cubic VC: calculated and measured properties

Formation energy. Calculations give -0.585 eV/atom with PET-MAD-S 1.6 (machine-learned potential), -0.497 eV/atom with GGA-PBE, -0.44 eV/atom with MS1, -0.532 eV/atom with optB86b-vdW, -0.569 eV/atom with HSE, -0.565 eV/atom with r2SCAN+rVV10, -0.586 eV/atom with rSCAN, -0.414 eV/atom with MS2, -0.534 eV/atom with r²SCAN, -0.534 eV/atom with DFT-LDA, -0.485 eV/atom with rMS-RPBEl, -0.471 eV/atom with RPA@r2SCAN, -0.529 eV/atom with GGA-PBEsol and -0.45 eV/atom with MACE-MPA-0 (machine-learned potential). Measurements give -100.83 kJ/mol, or -0.52254 eV/atom (formation enthalpy, 298 K).